DD-RSH-CAM predicts that substitutional tungsten on the tantalum site in Li4Nb3O12Ta [R3, no. 146] has a PL FWHM (300 K, hole capture, initial charge 0) of 0.79 eV. DFT-HSE06 gives an As3LiO12Zr2(01-12) slab [R-3c, no. 167] (top layer half a plane of Li, then O, from the bulk band edges) an E_vac − E_CBM of 3.4 eV.